Q: What does DFT-LDA give for SrCaPt3Zn (R3m) (+1.5% uniaxial strain along [1-100])?
A: The density of states within about 0.2 eV of the Fermi level is 0.270 states/eV per atom, the energy relative to the unstrained cell is 2.345 meV/atom and the uniaxial stress, positive in tension is 2.690 GPa.

Q: What does r2SCAN meta-GGA give for MnAuGa (P63/mmc)?
A: The density of states within about 0.2 eV of the Fermi level is 0.367 states/eV per atom, the spin polarisation near the Fermi level is -28.38 % and the largest spin moment on one atom is 4.270 μB.

Task: estimate the HSE12s result for cubic AlLa3 (Pm-3m).
Answer: density of states within about 0.2 eV of the Fermi level 1.072 states/eV per atom and mean Fermi velocity 4.141 10⁵ m/s

Q: What does MS1 give for tetragonal RhW (P4/nmm)?
A: The density of states within about 0.2 eV of the Fermi level is 0.811 states/eV per atom.